Computed values

The F–Al complex (F_O–Al_Hf) in monoclinic HfO₂ (charge 0, on the O site with 3 Hf at 2.04 to 2.14 Å, atom: Hf with 6 O at 2.03 to 2.22 Å and 1 F at 2.16 Å, 2.2 Å from the defect) was studied in r2SCAN meta-GGA, where its Bader charge of Hf (ground state) equals 2.66 e and its change in the Bader charge of Hf (from the perfect crystal) equals 0.01 e.